{"compound": "AgAu", "space_group": "P-6m2, no. 187", "system": "(11-20) face, 7.1 Å film", "method": "r²SCAN", "specific surface energy [J/m2]": 1.1}
{"compound": "Cu5AgNi2", "space_group": "Pmm2, no. 25", "system": "(110) face, 10.4 Å film", "method": "r2SCAN+rVV10", "DOS near EF (about ±0.2 eV) [states/eV per atom]": 0.546}
{"compound": "Ta4HfCN3", "space_group": "Cm, no. 8", "method": "PET-OMAD-S (machine-learned potential)", "polycrystalline shear wave velocity [km/s]": 2.978, "ΘD (elastic) [K]": 436.4}
{"compound": "Al2Ru3Mo", "space_group": "P4/mmm, no. 123", "system": "(110) face, 8.4 Å film", "method": "HSEsol", "work function φ [eV]": 4.9}
{"compound": "ZrGeSeTe3", "space_group": "Cmc21, no. 36", "method": "HSE06+D3", "computed direct gap Eg,dir [eV]": 1.189}
{"compound": "InPd3", "space_group": "Pm-3m, no. 221", "system": "(311) face, 3.6 Å film", "method": "HSE", "work function φ [eV]": 4.5}
{"compound": "ordered Nb0.6Ta0.4N", "space_group": "Cm, no. 8", "method": "r²SCAN", "crystal density [g/cc]": 10.88, "mean NN distance [angstrom]": 2.224, "cell parameter a [angstrom]": 7.700, "unit-cell edge length b [angstrom]": 2.947, "unit-cell parameter c [angstrom]": 10.04, "conventional unit-cell parameter β [deg]": 107.9}
{"compound": "In2Ti5", "space_group": "C2/m, no. 12", "method": "vdW-DF3-opt2", "DOS near EF (about ±0.4 eV) [states/eV per atom]": 1.185}
{"compound": "Ga2MnCr3", "space_group": "P4mm, no. 99", "system": "Al replacing Ga (Al_{Ga}) (next to 6 Cr, 4 Ga and 4 Mn), 1 in 8", "method": "r²SCAN", "DOS near EF (about ±0.4 eV) [states/eV per atom]": 0.716}
{"compound": "Mn2GaB2", "space_group": "Cmmm", "method": "r²SCAN", "remark": "doubtful: the cells may be in different spin or electronic states, so their differences needn't come from the stated change", "DOS near EF (about ±0.4 eV) [states/eV per atom]": 0.548, "spin polarisation in the vicinity of the Fermi level [%]": -31.31, "highest spin magnetic moment among all atomic sites [μ_B]": 2.370}
{"compound": "Al3Ca2Se6", "space_group": "C2/m, no. 12", "method": "SG4", "V/N [Å³ per atom]": 23}
{"compound": "LaYPo2", "space_group": "P4/mmm", "method": "r2SCAN+rVV10+SOC", "computed band gap Eg [eV]": 0.0}